First-principles data

tetragonal MgMn5O8 (I-4m2), at T = 600 K
functional: r²SCAN+U
median mean free path of heat-carrying phonons: 33 nm
median heat-carrier speed: 3.4 km/s
κ-weighted median phonon relaxation time: 7.0 ps

triclinic AuSc3O6 (P-1), at T = 600 K
functional: r2SCAN meta-GGA
median mean free path of heat-carrying phonons: 15 nm
median heat-carrier speed: 3.4 km/s
κ-weighted median phonon relaxation time: 4.5 ps

rhombohedral Mg2FeNbO6 (R3), at T = 600 K
functional: r²SCAN+U
median mean free path of heat-carrying phonons: 19 nm
median heat-carrier speed: 4.2 km/s
κ-weighted median phonon relaxation time: 3.4 ps

rhombohedral ZrNb3O6 (R-3), at T = 300 K
functional: r2SCAN meta-GGA
median mean free path of heat-carrying phonons: 120 nm
median heat-carrier speed: 3.6 km/s
κ-weighted median phonon relaxation time: 28 ps

SrNi(SO4)2 (R-3), at 600 K
functional: r²SCAN+U
median mean free path of heat-carrying phonons: 4.6 nm
median heat-carrier speed: 2.7 km/s
κ-weighted median phonon relaxation time: 1.4 ps

monoclinic Nb2NiSe2S4 (C2/m), at T = 300 K
functional: r²SCAN+rVV10
median mean free path of heat-carrying phonons: 85 nm
median heat-carrier speed: 2.9 km/s
κ-weighted median phonon relaxation time: 25 ps

tetragonal Y2VO4(AsO4) (I-4m2), at T = 600 K
functional: r2SCAN meta-GGA
median mean free path of heat-carrying phonons: 14 nm
median heat-carrier speed: 3.5 km/s
κ-weighted median phonon relaxation time: 3.9 ps

CuCoO3 (R-3), at 300 K
functional: r²SCAN+U
median mean free path of heat-carrying phonons: 120 nm
median heat-carrier speed: 4.1 km/s
κ-weighted median phonon relaxation time: 24 ps

chalcopyrite GaAlAs2, at T = 600 K
functional: r2SCAN meta-GGA
median mean free path of heat-carrying phonons: 180 nm
median heat-carrier speed: 2.8 km/s
κ-weighted median phonon relaxation time: 65 ps

TiGeO4 (I-4m2), at 600 K
functional: r2SCAN meta-GGA
median mean free path of heat-carrying phonons: 19 nm
median heat-carrier speed: 3.8 km/s
κ-weighted median phonon relaxation time: 4.0 ps

orthorhombic VAu2 (Immm), at T = 600 K
functional: r2SCAN meta-GGA
median mean free path of heat-carrying phonons: 12 nm
median heat-carrier speed: 2.0 km/s
κ-weighted median phonon relaxation time: 6.3 ps

orthorhombic Ba6As3O (Cmc2_1), at T = 300 K
functional: r²SCAN+rVV10
median mean free path of heat-carrying phonons: 29 nm
median heat-carrier speed: 1.5 km/s
κ-weighted median phonon relaxation time: 15 ps

hexagonal Bi2Si3O9 (P6_3/m), at T = 600 K
functional: r2SCAN meta-GGA
median mean free path of heat-carrying phonons: 24 nm
median heat-carrier speed: 2.4 km/s
κ-weighted median phonon relaxation time: 7.8 ps

ferroelectric lithium tantalate (R3c), at T = 300 K
functional: r2SCAN meta-GGA
median mean free path of heat-carrying phonons: 20 nm
median heat-carrier speed: 3.1 km/s
κ-weighted median phonon relaxation time: 6.3 ps

orthorhombic Ba4FeRuO8 (Cmmm), at T = 600 K
functional: r²SCAN+U
median mean free path of heat-carrying phonons: 21 nm
median heat-carrier speed: 2.6 km/s
κ-weighted median phonon relaxation time: 7.1 ps

tetragonal ZrP2S6 (P4_2/m), at T = 600 K
functional: r2SCAN meta-GGA
median mean free path of heat-carrying phonons: 18 nm
median heat-carrier speed: 2.3 km/s
κ-weighted median phonon relaxation time: 7.3 ps